Calculated properties

Compound, Space group, Functional, Net magnetic moment [μB/atom]
Rb4Cu3Cl10, I4/mmm, r2SCAN+rVV10, 0.05
Ca₂Fe₁₂P₇, "Pm, #6", DFT (r2SCAN), 0.01
FeSb₃(PO₄)₄, "Pm, #6", r2SCAN+U, 0.00
Fr₂OsBrClF₄, "Fmm2, #42", DFT (r2SCAN), 0.00
Sc₄CoIn, "Immm, #71", DFT (r2SCAN), 0.00
Cs₂NpSnS₄, "P2/m, #10", r2SCAN+rVV10, 0.00
KBa₂F₆, "Immm, #71", DFT (r2SCAN), 0.11
ScMgB, "R3̄m, #166", DFT (r2SCAN), 0.12
Y₈Sn₅Bi, "I4̄, #82", DFT (r2SCAN), 0.06
MnNb₂S₆, "C2/m, #12", r2SCAN+rVV10, 0.00
TiCoCu, "Cmcm, #63", DFT (r2SCAN), 0.00
HfCo₆P₄, "P6̄m2, #187", DFT (r2SCAN), 0.35
Ti5MnCo4, P4/mmm, DFT (r2SCAN), 0.29
K₂CaPu₃O₁₂, "P1̄, #2", r2SCAN+U, 0.00
CuPtTaO₆, "P4₂nm, #102", r2SCAN+U, 0.22
Sr₃Co₂RhO₉, "C2, #5", r2SCAN+U, 0.00